In the lab, SrTe (Fm-3m) shows a density of 4.83 g/cm³ (rock-salt) and a cohesive energy of 165 kcal/mol, or 3.58 eV per atom. With DFT-r2SCAN, we obtain for NaCl-type SrTe a D_calc of 4.74 g/cm³, an E_compound − E_competing phases of -338 meV/atom and a crystal binding energy relative to isolated atoms of 4.07 eV per atom.
With r2SCAN+U, we obtain for Li2MnF6 (P321, trigonal) a D_calc of 3.30 g/cm³ and an E_compound − E_competing phases of -81 meV/atom.
Calculations on mitrofanovite Pt3Te4 with vdW-DF-cx yield a D_calc of 11.15 g/cm³, an E_compound − E_competing phases of -7 meV/atom and a DOS(EF) of 0.33 per eV per atom.
With DFT-r2SCAN, we obtain for Sr2VO4(OH) (P21/c) a D_calc of 4.05 g/cm³ and a crystal binding energy relative to isolated atoms of 5.57 eV per atom.
With r2SCAN+rVV10, we obtain for CsGdS4 (P4/nbm, tetragonal) a D_calc of 4.52 g/cm³, an E_compound − E_competing phases of 4 meV/atom and a crystal binding energy relative to isolated atoms of 4.35 eV per atom.
With DFT-r2SCAN, we obtain for Li2In3 (I41/amd, tetragonal) a D_calc of 5.20 g/cm³, a crystal binding energy relative to isolated atoms of 2.38 eV per atom and a DOS(EF) of 0.277 per eV per atom.
With DFT-r2SCAN, we obtain for CaCu2 (P6/mmm) a D_calc of 4.79 g/cm³, an E_compound − E_competing phases of 41 meV/atom, a crystal binding energy relative to isolated atoms of 3.36 eV per atom and a DOS(EF) of 0.39 per eV per atom.
With r2SCAN+rVV10, we obtain for Y3InC (Pm-3m) a D_calc of 5.54 g/cm³, an E_compound − E_competing phases of -109 meV/atom, a crystal binding energy relative to isolated atoms of 5.38 eV per atom and a DOS(EF) of 0.07 per eV per atom.
Calculations on Sb2Se2ICl (Pmn21, orthorhombic) with r2SCAN+rVV10 yield a D_calc of 5.24 g/cm³, an E_compound − E_competing phases of 10 meV/atom and a crystal binding energy relative to isolated atoms of 2.80 eV per atom.
With DFT-r2SCAN, we obtain for Ni3InSnS2 (R-3m, rhombohedral) a D_calc of 7.01 g/cm³, an E_compound − E_competing phases of -4 meV/atom, a crystal binding energy relative to isolated atoms of 4.09 eV per atom and a DOS(EF) of 0.43 per eV per atom.
In the lab, Sb2O3 (phase not stated) shows a cohesive energy of 4.14 eV per atom (heats of formation). In the lab, Sb2O3 (valentinite, Pccn) shows a density of 5.67 g/cm³. Calculations on Sb2O3 (P21, monoclinic) with r2SCAN+rVV10 yield a D_calc of 5.63 g/cm³, an E_compound − E_competing phases of 19 meV/atom and a crystal binding energy relative to isolated atoms of 4.26 eV per atom.
Calculations on BiRhO3 (R3c) with DFT-r2SCAN yield a D_calc of 9.65 g/cm³, an E_compound − E_competing phases of 37 meV/atom and a crystal binding energy relative to isolated atoms of 4.31 eV per atom.
With DFT-PBE, we obtain for Ti3Re3BeSi2 (P-62m, hexagonal) a D_calc of 10.17 g/cm³, an E_compound − E_competing phases of 6 meV/atom, a crystal binding energy relative to isolated atoms of 6.41 eV per atom and a DOS(EF) of 0.58 per eV per atom.
Calculations on Bi3CdO5I (P-1) with r2SCAN+D4 yield a D_calc of 8.15 g/cm³.
Calculations on Sr2PdH5 (I4mm, tetragonal) with DFT-r2SCAN yield a D_calc of 4.60 g/cm³, an E_compound − E_competing phases of 81 meV/atom, a crystal binding energy relative to isolated atoms of 2.95 eV per atom and a DOS(EF) of 0.24 per eV per atom.
Experimentally, PtIn2 (Fm-3m) has a density of 10.94 g/cm³ (damiaoite, given as specific gravity). Calculations on fluorite-type PtIn2 with DFT-r2SCAN yield a D_calc of 10.74 g/cm³, a crystal binding energy relative to isolated atoms of 4.10 eV per atom and a DOS(EF) of 0.366 per eV per atom.
With r2SCAN+rVV10, we obtain for NaMgPO4 (Pnma) a D_calc of 3.08 g/cm³, an E_compound − E_competing phases of -22 meV/atom and a crystal binding energy relative to isolated atoms of 5.30 eV per atom.
With r2SCAN+D4, we obtain for ZrBrCl2 (Cmcm, orthorhombic) a D_calc of 3.48 g/cm³ and an E_compound − E_competing phases of 6 meV/atom.
In the lab, TlBr (Pm-3m) shows a density of 7.45 g/cm³ (298 K) and a cohesive energy of 2.4 eV per atom. With DFT-r2SCAN, we obtain for rock-salt TlBr (Fm-3m) a D_calc of 6.32 g/cm³, an E_compound − E_competing phases of -179 meV/atom and a crystal binding energy relative to isolated atoms of 2.68 eV per atom.
Calculations on NaAlPo2 (I4/mcm, tetragonal) with r2SCAN+rVV10 yield a D_calc of 6.28 g/cm³, an E_compound − E_competing phases of -32 meV/atom and a crystal binding energy relative to isolated atoms of 3.02 eV per atom.
Calculations on CoRuP2 (Pmn21) with DFT-r2SCAN yield a D_calc of 7.39 g/cm³, an E_compound − E_competing phases of 476 meV/atom, a crystal binding energy relative to isolated atoms of 4.56 eV per atom and a DOS(EF) of 0.66 per eV per atom.
Calculations on YScS2 (R-3m, rhombohedral) with DFT-r2SCAN yield a D_calc of 4.24 g/cm³, an E_compound − E_competing phases of 13 meV/atom, a crystal binding energy relative to isolated atoms of 5.69 eV per atom and a DOS(EF) of 0.49 per eV per atom.
Calculations on Ca4Hg3Zn4F18 (P-1, triclinic) with DFT-r2SCAN yield a D_calc of 5.45 g/cm³, an E_compound − E_competing phases of 52 meV/atom and a crystal binding energy relative to isolated atoms of 4.05 eV per atom.
With DFT-r2SCAN, we obtain for MgCo4Ge3 (R3, rhombohedral) a D_calc of 8.00 g/cm³, a crystal binding energy relative to isolated atoms of 4.07 eV per atom and a DOS(EF) of 0.318 per eV per atom.
Calculations on Zr7Zn (C2) with DFT-PBEsol yield a D_calc of 6.88 g/cm³ and a DOS(EF) of 0.96 per eV per atom.
Calculations on RbNa3Hg2 (P6/mmm, hexagonal) with DFT-r2SCAN yield a D_calc of 4.47 g/cm³, a crystal binding energy relative to isolated atoms of 0.96 eV per atom and a DOS(EF) of 0.556 per eV per atom.
With DFT-r2SCAN, we obtain for ScCuBe2 (R-3m, rhombohedral) a D_calc of 4.21 g/cm³, an E_compound − E_competing phases of 51 meV/atom, a crystal binding energy relative to isolated atoms of 4.06 eV per atom and a DOS(EF) of 0.44 per eV per atom.
Calculations on NaCa3N (R3m, rhombohedral) with DFT-r2SCAN yield a D_calc of 1.75 g/cm³ and a crystal binding energy relative to isolated atoms of 2.92 eV per atom.
Calculations on L21 Ir2MnGa with DFT-r2SCAN yield a D_calc of 15.25 g/cm³, an E_compound − E_competing phases of -15 meV/atom, a crystal binding energy relative to isolated atoms of 5.58 eV per atom and a DOS(EF) of 0.43 per eV per atom.
With r2SCAN+rVV10, we obtain for Mg2BiI (P-3m1, trigonal) a D_calc of 5.18 g/cm³, an E_compound − E_competing phases of 49 meV/atom and a crystal binding energy relative to isolated atoms of 2.51 eV per atom.
Calculations on Th4Ge3 (R-3m, rhombohedral) with DFT-r2SCAN yield a D_calc of 9.02 g/cm³, an E_compound − E_competing phases of 132 meV/atom, a crystal binding energy relative to isolated atoms of 5.72 eV per atom and a DOS(EF) of 0.39 per eV per atom.
With DFT-r2SCAN, we obtain for Ca3Cu2N3 (I4/mmm, tetragonal) a D_calc of 3.92 g/cm³, an E_compound − E_competing phases of 30 meV/atom, a crystal binding energy relative to isolated atoms of 4.23 eV per atom and a DOS(EF) of 0.51 per eV per atom.